An O atom (neighbours Ga at 1.85 Å (which has 4 O), In at 2.12 Å (6 O), Zn at 2.13 Å (4 O), In at 2.52 Å (6 O)) in melt-quenched amorphous InGaZnO$_{4}$ (quench rate 3 K/ps) (pristine structure from quench run 8, 1 eV line broadening, absolute energy scale set by the measured peak of ZnO) was studied in LAK with a full core hole on r2SCAN geometries (remark: such values missed their lab check; a learned potential made the glass), where its onset of the O K-edge absorption (where the cross-section reaches 0.25 Mb) equals 531.70 eV, its centroid of the O K-edge absorption (over 528 to 548 eV) equals 538.33 eV, its peak energy of the O K-edge absorption (1st of 3 peaks) equals 533.4 eV, its peak energy of the O K-edge absorption (2nd of 3 peaks) equals 537.3 eV and its peak energy of the O K-edge absorption (3rd of 3 peaks) equals 538.8 eV.